First-principles data

ordered MgGe0.5Si0.5O3 (space group R3) was studied in PW91, where its calculated E_g (direct) equals 4.562 eV.
Within HSE06@PBE, arsenolite (arsenic trioxide) (space group Fd-3m) is found to have a calculated E_g (direct) of 5.484 eV. As measured, it has a band gap of 4.0 eV (senarmontite type).
Within HSE06, La3AgSiS7 (space group P63) (-0.75% uniaxial strain along [0001]) is found to have a calculated E_g (direct) of 2.969 eV.
Within PBE, ordered Ge0.25Si0.75O2 (space group Cmmm) (+1.12% [010]/[001] shear strain) is found to have a calculated E_g (direct) of 3.911 eV.
hexagonal lanthanum oxysulfide ((11-20)-plane biaxial strain: -1.2%) was studied in HSE06@PBE, where its calculated E_g (direct) equals 4.891 eV.
Within GW (G₀W₀@PBE), ordered Sc0.25Ga0.25Al0.5N (space group P-42m) ((001)-plane biaxial strain: +1.6%) is found to have a calculated E_g (direct) of 4.466 eV.
Within PBE, PbGe3Si2N8 (space group Pm) (-1.2% [010] uniaxial strain) is found to have a calculated E_g (direct) of 1.150 eV.
Sb2STe2 (space group R3m) ((0001)-plane biaxial strain: +1.5%) was studied in HSE06@PBE, where its calculated E_g (direct) equals 0.514 eV.